According to PET-OMat-S (machine-learned potential), VGeAs in No. 107 has a volume per atom of 15.0 Å³ per atom. At the LDA level, rubidium lithium copper bromide (RbLiCu2Br4) in No. 23 (remark: doubtful: it includes the strain energy of another functional's geometry) shows a ΔEf of -1.10 eV/atom. According to r2SCAN, TaNbCrRu in P4mm has a ΔEf of -0.22 eV/atom. According to PBEsol, intermetallic Hf2Ru3Sn in No. 164 (remark: doubtful: the gap is so narrow that the bands may be inverted) has a direction-averaged hole mass mh (harmonic mean) of 0.133 m_e.